Computed values

r2SCAN+rVV10 predicts that trigonal Hf2Sn3S4Se6 in P3m1 (+1.5% (0001) biaxial strain, out-of-plane dimension fixed) has a direction-averaged hole mass mh (harmonic mean) of 0.307 mₑ.
WC gives tetragonal tin magnesium sulfide SnMgS2 in I-42d a direction-averaged hole mass mh (harmonic mean) of 0.743 mₑ.
DFT (PBEsol) gives rhombohedral mercury lead selenide HgPb4Se5 in R-3m (remark: doubtful: the gap is so narrow that the bands may be inverted) a direction-averaged hole mass mh (harmonic mean) of 0.279 mₑ.
HSE06+D3(BJ) predicts that triclinic C10H12Sb2O4 in P-1 (remark: doubtful) has a direction-averaged hole mass mh (harmonic mean) of 3.712 mₑ.
DFT (PBEsol) predicts that monoclinic barium lanthanum oxide Ba2La2O5 in P2_1/c (+1.5% equibiaxial strain in (001)) (remark: doubtful) has a direction-averaged hole mass mh (harmonic mean) of 3.271 mₑ.
DFT (PBEsol) predicts that Rb3TaTe4 in I-43m (+2.4% biaxial strain in the (001) plane) has a direction-averaged hole mass mh (harmonic mean) of 0.808 mₑ, a strain-induced change in total energy of 4.005 meV atom⁻¹ and an average in-plane stress (σxx + σyy)/2 (tensile > 0) of 0.640 GPa.
GLLB-SC gives monoclinic Ba2BiTaO6 (uniaxially strained by -4.5% along [010], zero transverse strain) (remark: doubtful) a direction-averaged hole mass mh (harmonic mean) of 0.474 mₑ.
DFT (PBEsol) predicts that monoclinic hafnium aluminum fluoride HfAl2F8 in C2/m (+2% (010) biaxial strain, out-of-plane dimension fixed) has a direction-averaged hole mass mh (harmonic mean) of 1.779 mₑ, a strain-induced change in total energy of 4.354 meV atom⁻¹ and an average in-plane stress (σxx + σyy)/2 (tensile > 0) of 2.962 GPa.
optPBE-vdW gives orthorhombic C4H6O2 in Fdd2 (at 8 gigapascals) (remark: doubtful) a direction-averaged hole mass mh (harmonic mean) of 1.686 mₑ.
MVS gives AsN9 in R-3 a direction-averaged hole mass mh (harmonic mean) of 3.297 mₑ.
DFT (r2SCAN) gives orthorhombic strontium tin selenide SrSn2Se3 in Immm a direction-averaged hole mass mh (harmonic mean) of 0.154 mₑ.
HSE06+D3 predicts that monoclinic AsCl5 in P2_1/c (in the SbCl5 lattice) (remark: doubtful) has a direction-averaged hole mass mh (harmonic mean) of 6.609 mₑ.
r2SCAN+rVV10 gives monoclinic Ge4Se3Te in Pm (+1.6% axial strain in the [010] direction) a direction-averaged hole mass mh (harmonic mean) of 0.352 mₑ, a strain-induced change in total energy of 1.041 meV atom⁻¹ and a σ_uniaxial (tensile > 0) of 0.793 GPa.
DFT (r2SCAN) gives BaCdTiSe4 in P21/m (+2% biaxial strain in the (100) plane, other dimensions held) a direction-averaged hole mass mh (harmonic mean) of 1.142 mₑ, a strain-induced change in total energy of 3.261 meV atom⁻¹ and an average in-plane stress (σxx + σyy)/2 (tensile > 0) of 0.906 GPa.
DFT (LDA) gives trigonal Li2CdSTe in P3m1 (+1.5% equibiaxial strain in (0001)) a direction-averaged hole mass mh (harmonic mean) of 0.353 mₑ.
r2SCAN-L gives LiSn2Cl5 in P1 (+1% biaxial strain in the (001) plane) (remark: doubtful) a direction-averaged hole mass mh (harmonic mean) of 1.222 mₑ.